MnFeGe (P-62m), Vac_Mn[0], 27-atom cell, from the pure elements by PET-OMat-S (machine-learned potential) -> formation energy 1.28 eV
α-FeSO4 (Cmcm), neutral Fe-on-S antisite, 36-atom cell, from the pure elements by DFT-r2SCAN -> formation energy 1.56 eV